DFT results

According to DFT-r2SCAN, Zn2RhLa6 in P-62m has a magnetic polarization J of 0.015 T and a spin polarization of the density of states at the Fermi level of -14 %. According to DFT-r2SCAN, LiCuSO5H in P2_1/m has a magnetic polarization J of 0.12 T. At the r2SCAN+U+rVV10 level, VKRb2I6 in R-3 shows a magnetic polarization J of 0.055 T. According to DFT-r2SCAN, MnBi3Na4S8 in R-3m has a magnetic polarization J of 0.13 T and a spin polarization of the density of states at the Fermi level of 100 %. According to DFT-r2SCAN, Zr3La2Ge4 in P2_1/c has a magnetic polarization J of 0.054 T and a spin polarization of the density of states at the Fermi level of -14 %. According to DFT-r2SCAN, NpPu4O10 in I4/m has a magnetic polarization J of 1.12 T. At the r2SCAN+rVV10 level, Eu2GeI6 in P-31m shows a magnetic polarization J of 0.44 T. According to DFT-r2SCAN, IrFe8Mo3 in P3m1 has a magnetic polarization J of 1.54 T and a spin polarization of the density of states at the Fermi level of -39 %. According to r2SCAN+rVV10, ZrCr2Tl3Se6 in C2/m has a magnetic polarization J of 0.28 T and a spin polarization of the density of states at the Fermi level of 88 %. At the DFT-r2SCAN level, ZnPd2Y5 in I4/mcm shows a magnetic polarization J of 0.041 T and a spin polarization of the density of states at the Fermi level of 2 %. According to r2SCAN+U, Cr3Sr5O12Cl in P6_3 has a magnetic polarization J of 0.11 T. According to r2SCAN+rVV10, PaCs3Cl7 in Cm has a magnetic polarization J of 0.028 T.